Computed values

amorphous InGaZnO4, Ga atom (with a share of the trapped electrons; neighbours O at 1.93, 1.94 and 2.00 Å; nearest metal In at 2.63 Å; 1.86 Å from the defect) at an O vacancy (charge 0; the missing O was bonded to 1 In and 2 Ga; nearest metals Ga at 1.9 Å, In at 2.2 Å, Ga at 3.0 Å, In at 3.0 Å and Zn at 3.5 Å) by r2SCAN (remark: such values missed their lab check; a learned potential made the glass; includes a lasting rearrangement of the glass; the sign means little, as η is near 1) -> ⁷¹Ga quadrupole coupling C_Q (eQV_zz/h) 18.9 MHz, asymmetry parameter η of the electric field gradient tensor 0.86